Computed values

crystal	case	functional	remark	result
low-density amorphous InGaZnO₄ (5.24 g/cm³)	O atom (neighbours Ga at 1.88 Å (which has 4 O), In at 2.10 Å (6 O), Zn at 2.22 Å (5 O), In at 2.36 Å (5 O); 2.82 Å from the defect) at an O vacancy (charge +2; the missing O was bonded to 1 In, 1 Ga and 2 Zn; nearest metals In at 2.3 Å, Zn at 2.4 Å, Zn at 2.5 Å, Ga at 2.8 Å and Zn at 3.4 Å), 1 eV broadening applied, energy calibrant: measured ZnO peak	r2SCAN with half a core hole	not checked against measurements; a learned potential made the glass	peak absorption cross section at the oxygen K edge (1st peak out of 4) 1.06 Mb; X-ray absorption cross-section σ at the 2nd of 4 O K-edge peaks 0.81 Mb; oxygen K-edge X-ray absorption cross section at peak 3 of 4 0.91 Mb; O K-edge absorption cross section at the 4th of 4 peaks 0.51 Mb
amorphous indium gallium oxide with an atomic In:Ga ratio of 2:1	O atom (neighbours In at 2.12 Å (which has 6 O), In at 2.15 Å (3 O), In at 2.19 Å (6 O); 3.67 Å from the defect) at an O vacancy (charge 0; the missing O was bonded to 4 In; nearest metals In at 1.8 Å, In at 2.1 Å, In at 2.3 Å, In at 2.7 Å and Ga at 3.7 Å), 1 eV broadening applied, energy calibrant: measured ZnO peak	r2SCAN with a full core hole	not checked against measurements; a learned potential made the glass	peak absorption cross section at the oxygen K edge (1st peak out of 3) 0.92 Mb; X-ray absorption cross-section σ at the 2nd of 3 O K-edge peaks 0.73 Mb; oxygen K-edge X-ray absorption cross section at peak 3 of 3 0.44 Mb
amorphous Ga-Zn oxide (Ga:Zn = 1:5)	O atom (neighbours Ga at 1.82 Å (which has 4 O), Zn at 1.97 Å (4 O), Zn at 2.04 Å (4 O), Zn at 2.07 Å (4 O)), defect-free, quenched sample 5, 1 eV broadening, energy scale calibrated to ZnO's measured peak	r2SCAN with half a core hole	not checked against measurements; a learned potential made the glass	peak photoabsorption cross section in the single-peaked O K-edge spectrum 1.49 Mb
amorphous In-Zn oxide (In:Zn = 2:1)	O atom (neighbours Zn at 1.98 Å (which has 3 O), Zn at 2.09 Å (5 O), In at 2.20 Å (6 O), In at 2.23 Å (5 O); 2.45 Å from the defect) at an O vacancy (charge 0; the missing O was bonded to 3 In and 1 Zn; nearest metals In at 1.7 Å, Zn at 1.8 Å, In at 2.2 Å, In at 3.0 Å and In at 3.3 Å), 1 eV broadening, energy scale calibrated to ZnO's measured peak	r2SCAN with half a core hole	not checked against measurements; a learned potential made the glass; it may ionize in a larger cell	peak absorption cross section at the oxygen K edge (1st peak out of 2) 0.97 Mb; X-ray absorption cross-section σ at the 2nd of 2 O K-edge peaks 1.00 Mb